[r2SCAN+rVV10] Pca2_1 Hf0.5Zr0.5O2 (011) slab in vacuum (8 cation layers), P along c, Hf and Zr ordered on alternate planes, F substituted for 3 O per 37 Å² on each face, 2 F per O removed (remark: not checked against measurements): expansion (+) or contraction (−) of the 7–8 cation layer spacing relative to bulk (numbering starts at the face the polarization points toward) = 4.9 %
[r2SCAN+rVV10] t-ZrO2 (112) slab in vacuum (P42/nmc, 8 cation layers), reference cell for hkl: 3.6 × 3.6 × 5.2 Å, adsorbate loading per face: 1 NH3 per 37 Å² (remark: not checked against measurements; it may have no barrier to the lower form; sensitive to the arrangement of H; only metastable): percentage change from bulk in the separation of cation layers 7 and 8 (labelled from the surface whose vacuum level is higher) = -8.1 %